Simulation summary

HSE06-D3(BJ)//r2SCAN+rVV10 run on amorphous SiO2 with 4.1 OH per nm², (cyclopentadienyl)trimethoxohafnium adsorbed on a full inhibitor layer of (dimethylamino)trimethylsilane (bound by SiMe3(NMe2) + H* → SiC3H9* + C2H7N; 2.8 per nm²), 1.45 nm² cell (remark: not checked against measurements; one patch of a glass that a learned potential made; the slab has a lower form) finished: molecular adsorption energy (negative if bound) = -0.77 eV
DLPNO-CCSD(T)/CBS//B3LYP-D4 plus ωB97M-V/SMD solvation run on hydrolytic cleavage of the silicon–oxygen bond of the SiO2 model compound Si(OH)2F-OSi(OH)3 by H2O in an aqueous medium, 3 further explicit waters, in pure water, an alternative to the lowest path found, associative path (remark: this method missed its lab check) finished: largest free energy barrier at 25 °C measured from the reactants or any preceding minimum = 67.9 kJ mol⁻¹
scalar-relativistic Hartree-Fock run on an isolated pair of neutral Na and Mo atoms, lowest electronic state found, spin-unrestricted (remark: unlike r2SCAN's) finished: net number of unpaired electrons at 0.3 Å = 3, net number of unpaired electrons at 0.35 Å = 3, net number of unpaired electrons at 0.6 Å = 3, net number of unpaired electrons at 1.3 Å = 5, net number of unpaired electrons at 1.4 Å = 5, net number of unpaired electrons at 1.5 Å = 5
HSE06 hybrid DFT run on ordered Hf0.5Zr0.5O2 (Pc, #7), Ta diffusing interstitially, an ordered alloy, path: the lowest for long-range travel along one line, charge +2 (remark: a rival form or path lies close; the supercell may bias an open shell's anisotropy; not checked against measurements) finished: lowest principal value of the migration dipole tensor, P_saddle − ⟨P_ground⟩ with the ground state averaged over its orientations (positive when it dilates the lattice) = -5.7 eV, second-largest eigenvalue of the migration dipole tensor P_sad − ⟨Pgs⟩, ground state averaged over its orientations, positive sign for dilation = 2.7 eV, highest principal value of the activation elastic dipole tensor (saddle point minus orientation-averaged ground state, positive for expansion) = 22.7 eV
r2SCAN meta-GGA run on amorphous 4:2:3 indium-gallium-zinc oxide, O atom (bonded to 2 In and 2 Ga; 2.82 Å from the defect) at an O vacancy holding one H (charge -1; as H on metal; the missing O was bonded to 3 In and 1 Zn; nearest metals In at 2.2 Å, In at 2.2 Å, Zn at 2.3 Å, In at 2.3 Å and Ga at 3.2 Å) (remark: not checked against measurements; a learned potential made the glass; it may ionize in a larger cell; metals trap two of the electrons, and in HSE06 such forms are almost never as stable as charge +1; without the cell's charged background, about 0.2 eV higher per unit of positive charge; with the core hole its sign may differ) finished: initial-state ΔBE(O 1s) vs. the O mean in the defect-free film = 0.57 eV, O 1s binding energy shift in the initial-state approximation, relative to the same atom without the defect = 0.38 eV
ωB97M-V//ωB97X-D3(BJ) run on gaseous SiH3CH2SiHCH3 (remark: not checked against measurements) finished: EA_ad = 1.30 eV
r2SCAN on r2SCAN+rVV10 geometries run on a-InGaZnO4 with OH coverage of 6.9 nm⁻², surface O atom (bonded to Ga and In, and to Al of the adsorbate; 0.4 Å below the adsorbate-free surface's top heavy atom) beside the adsorbed product of the step O-AlMe(OiPr)* + H2O → O-Al(OH)(OiPr)* + CH4 (earlier: AlMe2(OiPr) monomer binds at O-H and loses Me as CH4), coverage 0.86 per nm² (remark: one small patch, and a learned potential made the glass; the surface is metastable, as it has a lower form; the product may have lower forms) finished: ground-state q_Bader(O) = -1.43 e, Bader atomic charge q(O) in the core-hole final state, hole charge counted = -0.85 e
r2SCAN+rVV10 run on a single Ir adatom at a B step (with a triangular microfacet) of Co(0001) (remark: this method missed its lab check on metal adatoms; the adatom is metastable, as it's lower once it enters or rearranges the surface) finished: E_ads(step foot) relative to the gas-phase atom (negative = exothermic) = -6.921 eV
r2SCAN+rVV10 run on Al-substituted rutile TiO2 (8-f.u. supercell, 2 Al_Ti, 1 oxygen vacancy), lowest arrangement found, (110) film clamped to the lattice of IrO2, space group Cm, the ideal rutile cell's axes a ≤ b (remark: not checked against measurements; the cell is polar, so this may be a frozen ferroelectric's response; undoped rutile TiO2 comes out much too soft; includes local shifts around the defects) finished: ionic polarisation using formal charges = 22.9 μC/cm²
r2SCAN with a full core hole run on amorphous 2:1:1 indium-gallium-zinc oxide, O atom (neighbours Ga at 1.83 Å (which has 4 O), Zn at 1.94 Å (4 O), In at 2.10 Å (5 O); 3.05 Å from the defect) at an O vacancy (charge +2; the missing O was bonded to 1 In, 2 Ga and 1 Zn; nearest metals Ga at 2.1 Å, Ga at 2.2 Å, In at 2.7 Å, Ga at 3.0 Å and Zn at 3.1 Å), 1 eV broadening, energy scale calibrated to ZnO's measured peak (remark: such values missed their lab check; a learned potential made the glass; includes a lasting rearrangement of the glass) finished: leading-edge position of the O K-edge XAS at σ_abs = 0.25 Mb = 531.85 eV, spectral centroid Ec of the oxygen K-edge absorption in the range 528 to 548 eV = 538.53 eV, energy of the 1st of 4 peaks in the oxygen K-edge X-ray absorption spectrum = 534.0 eV, absorption peak position E_peak at the O K edge (peak 2 of 4) = 535.7 eV, energy of the 3rd of 4 peaks in the O K-edge XAS spectrum = 538.6 eV, O K-edge XANES peak energy (peak 4 of 4) = 546.3 eV
optB88-vdW//rev-vdW-DF2 run on (110)-oriented titanium disilicide surface (Fddd, #70), outer planes as cut: Si2/Ti2/Si2/Si2 at depths of 0.0/0.7/1.4/2.1 Å, axes: 4.8 × 8.3 × 8.5 Å (remark: not checked against measurements) finished: work function φ = 4.35 eV; vs lab value: TiSi2 (Fddd): work function = 4 eV (approximate mid-value of reported values)
r2SCAN+rVV10//rev-vdW-DF2 run on solid Si8H8O12 (SMILES O1[SiH]2O[SiH]3O[SiH]4O[SiH]1O[SiH]1O[SiH](O2)O[SiH](O3)O[SiH](O4)O1), molecular crystal, space group R-3, 1 formula unit per primitive cell (remark: the same calculation in rev-vdW-DF2 missed its lab check on differences between like compounds) finished: sublimation energy at 0 K without ZPE = 124.1 kJ mol⁻¹, subl. enthalpy (298 K) = 118.7 kJ mol⁻¹
r2SCAN meta-GGA run on zinc-blende SiGe (F-43m), vacancy of Si next to interstitial F, an ordered alloy, net spin 2 μB at charge -1 and 1 μB at charge -2 (remark: the same atoms are lower as another defect; the spin is unsure; one charge would lose its carrier to a band; such energies were too low in their lab check) finished: vertical excitation energy from the defect level to the CBM, initial charge state -2 = 0.10 eV, vertical emission energy for recombination of a valence band hole with the defect in charge state -2 = 0.68 eV
r2SCAN meta-GGA run on β polymorph of Si3N4 with 6.0 OH and 6.0 NH per nm² on its (0001) facet, recoil ejection of OH from the surface, kick along the outward normal to the group OH as a whole, which has 1 O-Si bond to the surface and whose O is outermost, 1.50 nm² cell at 0 K (remark: not checked against measurements) finished: frozen-fragment dissociation energy for loss of neutral OH = 5.92 eV
r2SCAN meta-GGA run on amorphous ternary oxide containing indium and gallium in a mole ratio of 1 to 1, O atom (bonded to 1 In and 2 Ga; 3.58 Å from the defect) at interstitial H (charge +1; as a hydroxyl; nearest metals In at 2.7 Å, In at 2.7 Å, Ga at 2.8 Å, In at 2.8 Å and In at 2.9 Å) (remark: not checked against measurements; a learned potential made the glass; includes a lasting rearrangement of the glass; without the cell's charged background, about 0.2 eV higher per unit of positive charge; with the core hole its sign may differ) finished: initial-state ΔBE(O 1s) vs. the O mean in the defect-free film = 0.05 eV, O 1s binding energy shift in the initial-state approximation, relative to the same atom without the defect = 0.03 eV
r2SCAN + Boltzmann transport with a constant relaxation time run on Cu4 Si4 Y3 (Immm, #71), r2SCAN structure, axes a < b < c (remark: this method missed its lab check on Hall coefficients for a constant mean free path; so anisotropic that a polycrystal's value can lie far from the mean) finished: low-field Hall coefficient R0 for H ∥ a at T = 295 K = 3.92 ×10⁻¹⁰ m³/C, low-field Hall coefficient R0 for H ∥ b at T = 295 K = 0.683 ×10⁻¹⁰ m³/C, ordinary part of the weak-field Hall coefficient at 295 K for H//c (RH < 0 if electron-like) = 9.58 ×10⁻¹⁰ m³/C, direction-averaged ordinary low-field Hall coefficient RH at 295 K (negative for electrons) = 4.73 ×10⁻¹⁰ m³/C
optB88-vdW//r2SCAN+rVV10 run on amorphous Al2O3 with 7.2 OH per nm², carrying the product of O-H* + Mo(NtBu)2(NMe2)2 → O-Mo(NtBu)2(NMe2)* + HNMe2, reaction Mo(NtBu)2(NMe2)* + H2 → MoH(NtBu)2* + HNMe2, 2.22 nm² cell (remark: not checked against measurements; one patch of a glass that a learned potential made; the precursor's own reaction is doubtful; the slab has a lower form) finished: Ea from the adsorbed state = 1.33 eV, apparent barrier (transition state vs. separated reactants) = 1.23 eV, E(adsorbed products) − E(separated reactants) = 0.20 eV, reaction energy between isolated reactants and isolated products = 1.48 eV, energy required to desorb the gaseous product = 1.29 eV
PBEsol + Landauer transport run on Cu_Ru at the Σ5(310)[001] STGB in RuAl (CsCl structure), 1.18 solute atoms per nm² (remark: the same calculation in r2SCAN missed its lab check on pure metals' clean boundaries; the solute hardly binds there; the solute's site lies off the boundary plane; may not be converged) finished: solute-induced increase in specific grain boundary resistance = -0.22 fΩ m², areal resistance = 2.02 fΩ m², mean reflection coefficient for electrons = 72.6 %, Landauer G/A = 0.3593 ×10¹⁵ S/m²
HSE06 hybrid DFT run on monoclinic gallium oxide, Li_Ga–Li_Ga, in its lowest form at each charge (remark: the supercell may bias an open shell's anisotropy; not checked against measurements) finished: slope of defect formation energy vs. (001) biaxial tensile strain, charge state -1, Fermi level at VBM = -224 meV/%, strain sensitivity of the charged-state formation energy at the VBM, q = -1, uniaxial tensile stress along [100], signed per unit tensile strain = -154 meV/%
HSE06 hybrid DFT run on an O vacancy with added 2 H near the interface of amorphous Al2O3 on amorphous InGaZnO4, 6.4 Å into the amorphous InGaZnO4 from interface 1 (remark: one site in one model; shallow levels aren't counted; the passivant doesn't stay bonded at the defect; includes a wider rearrangement of the stack; its depth differs with its charge) finished: q(EF = E_VBM), a-InGaZnO4 = 4 e, stable charge state at the CBM of amorphous InGaZnO4 = 2 e
r2SCAN+rVV10 run on H/ZnO(10-10) (wurtzite, 1.5 H nm⁻² on the clean surface), 1.34 nm² cell finished: avg. Bader partial charge prior to modification, surface Zn binding 1 added H = 1.24 e, post-modification mean Bader charge of surface Zn bound to 1 added H = 1.03 e, average backbond length to O before the modification for surface Zn bound to 1 of the added H (intact backbonds only) = 1.888 Å, mean bond distance from surface Zn carrying 1 added H to its back-bonded O neighbours, intact bonds, after modification = 2.068 Å
rev-vdW-DF2 run on CH3N(C)CH adsorbed on the W (110) facet (remark: this method missed its lab check) finished: energy of formation from CH4(g), NH3(g) and H2(g) = 2.30 eV
r2SCAN meta-GGA run on polar orthorhombic (Pca21) ZrO2 with Ce on 6.25% of the cation sites, (111) film at 0% biaxial strain, one quasi-random Zr30Ce2O64 cell, single domain, axis 1 the long one and 3 along the polarization as counted from fluorite (remark: not checked against measurements) finished: elastic constant C11 = 340 GPa, elastic constant C22 = 381 GPa, elastic constant C33 = 374 GPa, elastic constant C23 = 128 GPa, elastic constant C13 = 103 GPa, elastic constant C12 = 134 GPa
DFT-LDA run on 4-formula-unit SrTiO3 perovskite supercell with 3 Ba substituted for Sr, lowest arrangement found, (001) film at -3% biaxial strain, space group P4mm, pseudocubic axes a ≤ b, single domain at 0 K and fixed strain (remark: the same calculation in r2SCAN+rVV10 missed its lab check; for one orientation of the dopants; the cell is polar, so this may be a frozen ferroelectric's response; r2SCAN+rVV10 missed a lab check of how strain shifts anatase's soft mode; omits the quantum motion that keeps real SrTiO3 non-polar) finished: electric-field-induced polarisation at 1 MV/cm along the softer of the two film-normal directions = 2.14 μC/cm², stored energy density at an out-of-plane field of 1 MV/cm in the softer direction = 1.07 J/cm³